Computed values

Within r2SCAN+rVV10, tetragonal Dy2O2Te (space group #139) is found to have a rigidity modulus of 48 GPa and a tensile modulus of 122 GPa. monoclinic Sr2As2O3Se2 (space group #15) (gap: HSE06) was studied in the Bethe-Salpeter equation (on r2SCAN's bands), where its E_b^BSE (lowest singlet exciton) equals 0.458 eV, its energy offset ΔE of the lowest optically bright exciton from the lowest singlet state equals 0.000 meV, its total oscillator strength density of the lowest-lying bright exciton equals 1.43 per nm³, its f_osc (first bright exciton, optimal polarization) equals 4.3 per nm³ and its exciton singlet–triplet splitting equals 358.5 meV. Within DFT-PBE, tetragonal YBi2O4Br (space group #123) is found to have a total magnetic moment per atom of 0.00 μ_B/atom. Within DFT-PBE, cubic Ce-Ni-Sn compound CeNiSn (space group #216) is found to have a total magnetic moment per atom of 0.00 μ_B/atom. Within DFT-r2SCAN, orthorhombic La-Ir-Al compound LaIrAl2 (space group #63) is found to have an average volume per atom of 20.9 Å³ per atom. monoclinic SrLaCrRuO6 (space group #4) was studied in DFT-r2SCAN, where its average volume per atom equals 12.0 Å³ per atom. NaFe11O17 (space group R3m) was studied in r2SCAN+U, where its crystal density equals 4.16 g cm⁻³ and its energy above the convex hull of competing phases equals 40 meV/atom. Within G0W0 with spin-orbit coupling, triclinic RbSbSe2 (space group #2) is found to have a calculated band-gap energy of 2.61 eV.